Simulation summary

DFT-PBEsol run on AgLi2LaP2 in P-3m1, +3% uniaxial strain along [0001], other dimensions held finished: strain energy = 6.432 meV atom⁻¹, σ_uniaxial (tensile > 0) = 3.835 GPa
DFT-r2SCAN run on monoclinic InBi2SbSe6 in Pm finished: E_f = -0.42 eV atom⁻¹
r2SCAN+D3(BJ)-ATM run on tetragonal Li5PS in P4/mmm, +1.6% [001] uniaxial strain, lateral dimensions fixed (remark: without LO-TO splitting) finished: ω_max(Γ) = 491 cm^-1
DFT-r2SCAN run on orthorhombic MnLaSi2 in Cmcm finished: lowest Γ-point phonon frequency excluding acoustic modes (imaginary reported as negative) = 101.6 cm^-1
PBEsol+SOC run on HfVCS in P-6m2 finished: density of states N(E) averaged over approximately EF ± 0.2 eV = 0.466 states/eV per atom
DFT-HSE06 run on monoclinic NiCoFe4B4 in C2/m finished: density of states N(E) averaged over approximately EF ± 0.4 eV = 0.255 states/eV per atom, spin polarization near EF = -39.32 %, largest single-site spin moment (m_max) = 3.006 μ_B
DFT-PBEsol run on AgAuAl2Se4 in I-4 (remark: without LO-TO splitting) finished: ω_max(Γ) = 347 cm^-1
DFT-r2SCAN run on tetragonal ordered Mg0.8Zn0.2O in I4/m (remark: without LO-TO splitting) finished: ω_max(Γ) = 540 cm^-1
SevenNet-0 (machine-learned potential) run on tetragonal CuZrMg2 in P4/mmm (remark: doubtful: it relaxed to a cell whose proportions differ from the given one's by over 8%) finished: cell volume per atom = 18.2 Å³ per atom
DFT-HSE06 run on cubic Ir7Ti in Fm-3m, (001) plane strained biaxially by +1% finished: cell volume per atom = 14.2 Å³ per atom
r2SCAN+SOC run on Cd6S4TeSe in Cm finished: cell volume per atom = 27.4 Å³ per atom
rSCAN run on cubic CTe2 in Pa-3 finished: calculated lowest direct bandgap = 1.535 eV
DFT-r2SCAN run on tetragonal ordered GaP0.2As0.8 in I-4 finished: effective mass of electrons = 0.07 m_e
DD-r2SCANH run on hexagonal ScSeF in P63/mmc, lattice fixed to that of YSeF finished: calculated E_gap = 2.15 eV
DFT-PBEsol run on tetragonal MnRhCaSi2 in I-4m2 (remark: without LO-TO splitting) finished: ω_max(Γ) = 365 cm^-1
RPA@r2SCAN run on RbKNb2O6 in I4mm finished: E_f = -2.66 eV atom⁻¹